Calculated properties

- alpha-quartz SiO2 (P3221), As on Si's site next to Zr on Si's site, net spin 0 μB at charge +1 and 1 μB at charge 0: DFT (r2SCAN) (remark: one charge is never the lowest (negative U); one vibration describes it poorly; such barriers missed their lab check, and real ones can be far lower) E_b,p (classical, CC diagram, q = 0 before capture) 0.06 eV, Marcus hole-capture barrier, q = 0 0.04 eV